Simulation summary

Task: estimate the PBEsol result for Ge7STe6 [R-3m] (on the lattice of Sn7STe6).
Answer: frequency of the lowest Γ-point optical mode (negative values denote imaginary frequencies) -146.6 cm^-1